Calculated properties

According to DFT-r2SCAN, Si: the Si(001) surface with 1 N and 1 H added, and 3 Si removed, structure a7bda8 has an energy from the start of -1.96 eV.